{"compound": "HfP₂S₆", "space_group": "R3", "method": "r2SCAN + spin-orbit coupling", "valence-band spin splitting Δv [meV]": 10, "magnitude of the conduction-band spin splitting [meV]": 110}
{"compound": "LiY4AgO8", "space_group": "Cmmm", "method": "r2SCAN + spin-orbit coupling", "valence-band spin splitting Δv [meV]": 0.00, "valence-band spin-splitting strength αv [eV Å]": 0.00, "magnitude of the conduction-band spin splitting [meV]": 0.00, "k-linear conduction-band spin-splitting coefficient [eV Å]": 0.00}
{"compound": "CsKPtS2", "space_group": "Imm2", "method": "r2SCAN + spin-orbit coupling", "valence-band spin splitting Δv [meV]": 0.00, "valence-band spin-splitting strength αv [eV Å]": 0.08, "magnitude of the conduction-band spin splitting [meV]": 13}
{"compound": "barium tetragermanate-type BaSi₄O₉", "space_group": "P321", "method": "r2SCAN + spin-orbit coupling", "valence-band spin splitting Δv [meV]": 0.00, "magnitude of the conduction-band spin splitting [meV]": 0.00}
{"compound": "CsLiYBr5", "space_group": "C2/c", "method": "r2SCAN + spin-orbit coupling", "valence-band spin splitting Δv [meV]": 0.00, "valence-band spin-splitting strength αv [eV Å]": 0.00, "magnitude of the conduction-band spin splitting [meV]": 0.00, "k-linear conduction-band spin-splitting coefficient [eV Å]": 0.00}
{"compound": "LaPSe₄", "space_group": "P2₁/m", "method": "r2SCAN + spin-orbit coupling", "valence-band spin splitting Δv [meV]": 0.00, "valence-band spin-splitting strength αv [eV Å]": 0.00, "magnitude of the conduction-band spin splitting [meV]": 0.00, "k-linear conduction-band spin-splitting coefficient [eV Å]": 0.00}
{"compound": "SrYAuSe₃", "space_group": "C2/m", "method": "r2SCAN + spin-orbit coupling", "valence-band spin splitting Δv [meV]": 0.00, "valence-band spin-splitting strength αv [eV Å]": 0.00, "magnitude of the conduction-band spin splitting [meV]": 0.00, "k-linear conduction-band spin-splitting coefficient [eV Å]": 0.00}
{"compound": "Na₃InV₂O₈", "space_group": "C2/m", "method": "r2SCAN + spin-orbit coupling", "valence-band spin splitting Δv [meV]": 0.00, "valence-band spin-splitting strength αv [eV Å]": 0.00, "magnitude of the conduction-band spin splitting [meV]": 0.00, "k-linear conduction-band spin-splitting coefficient [eV Å]": 0.00}
{"compound": "GaTeBr", "space_group": "Cmc2₁", "method": "r2SCAN + spin-orbit coupling", "valence-band spin splitting Δv [meV]": 42, "valence-band spin-splitting strength αv [eV Å]": 0.99, "magnitude of the conduction-band spin splitting [meV]": 33}
{"compound": "NaCuO", "space_group": "I4/mmm", "method": "r2SCAN + spin-orbit coupling", "valence-band spin splitting Δv [meV]": 0.00, "valence-band spin-splitting strength αv [eV Å]": 0.00, "magnitude of the conduction-band spin splitting [meV]": 0.00, "k-linear conduction-band spin-splitting coefficient [eV Å]": 0.00}
{"compound": "Cd(SeH)Br", "space_group": "C2/m", "method": "r2SCAN + spin-orbit coupling", "valence-band spin splitting Δv [meV]": 0.00, "valence-band spin-splitting strength αv [eV Å]": 0.00, "magnitude of the conduction-band spin splitting [meV]": 0.00, "k-linear conduction-band spin-splitting coefficient [eV Å]": 0.00}
{"compound": "FrK₅Br₆", "space_group": "C2/m", "method": "r2SCAN + spin-orbit coupling", "valence-band spin splitting Δv [meV]": 0.00, "valence-band spin-splitting strength αv [eV Å]": 0.00, "magnitude of the conduction-band spin splitting [meV]": 0.00, "k-linear conduction-band spin-splitting coefficient [eV Å]": 0.00}